DFT results

| compound | symmetry | case | theory | remark | result |
|---|---|---|---|---|---|
| GaIr2W | - | thin film exposing the (110) face, thickness: approx. 10 Å | vdW-DF2 | - | density of states within about 0.2 eV of the Fermi level 0.665 states/eV per atom |
| face-centered cubic zirconium | - | neutral B interstitial (B_i), 27-atom cell, chemical potentials of the pure elements | r²SCAN+SOC | doubtful: it includes the strain energy of another functional's geometry | formation energy -0.76 eV |
| GaVO3(010) surface | Cmcm | 12.1 Å thick film | BEEF-vdW | not the ground state | net magnetic moment 0.40 μB/atom |
| B2 CoTi | Pm-3m | Pt substituting for Ti (Pt_Ti), 1 of 16 replaced | r2SCAN | - | lattice constant a 2.980 Å; mean distance from the doped site to its 8 nearest neighbours 2.688 Å; change in volume per atom -0.795 % |
| Al3Co2RhHf3(10-10) surface | P-62m | 11.9 Å thick film | r2SCAN | - | density of states within about 0.2 eV of the Fermi level 0.683 states/eV per atom |
| spinel zinc gallate | Fd-3m | Na substituting for Zn (Na_Zn), 1 of 8 replaced | r²SCAN+D3(BJ)-ATM | - | substitution energy 2.43 eV |
| SnRh2Mg4Ge(11-20) surface | P-6m2 | 8.8 Å thick film | HSE06 | - | density of states within about 0.2 eV of the Fermi level 0.289 states/eV per atom |
| TiHfSr2Ba2S8 | Amm2 | - | HSE06 | - | volume 25.4 Å³/atom |
| Al2ZnBa2 | Immm | - | HSE06 | doubtful: it includes the strain energy of another functional's geometry | formation energy -0.16 eV/atom |
| Zn3HgSe4(11-20) surface | P3m1 | 10.1 Å thick film | LDA | doubtful: it includes the strain energy of another functional's geometry | surface energy 0.35 J/m2 |
| Mg2SrAs2(11-20) surface | P-3m1 | 17.6 Å thick film | vdW-DF-cx | - | ionization energy 4.05 eV |
| AlRu2Ti(110) surface | P4/mmm | 8.5 Å thick film | LDA | - | density of states within about 0.2 eV of the Fermi level 0.685 states/eV per atom |